Calculated properties

a-ZrO2/a-Al2O3 stack, interstitial H (charge -1; 2.0 Å into the amorphous ZrO2 from the interface; nearest its centre are H at 0.0 Å, Zr at 2.0 Å and Zr at 2.0 Å) in a stack | PBEsol on HSE06 geometries (remark: atoms' shifts narrowly missed their lab check; one small model of the interface) | initial-state Zr 3d BE shift due to the defect for the atom with the lower of 2 distinct values 2.0 Å from its center -0.26 eV | defect-induced Zr 3d XPS binding energy shift in the initial-state approximation for the one atom of the higher-valued of 2 types located 2.0 Å from the center of the defect -0.10 eV | initial-state O 1s binding-energy shift caused by the defect (one atom 2.3 Å from the defect's centre, the 4th highest in value of 4 sorts there) -0.21 eV | defect-induced initial-state O 1s binding-energy shift for one atom 2.3 Å from the defect center (3rd highest value among 4 site types at that distance) -0.15 eV | initial-state ΔBE(O 1s) due to the defect (single atom, 2nd highest ΔBE of 4 site types 2.3 Å from defect center) -0.08 eV | initial-state O 1s core-level shift (CLS) in binding energy due to the defect for a single atom at 2.3 Å from its centre (highest in value of 4 inequivalent sites there) 0.03 eV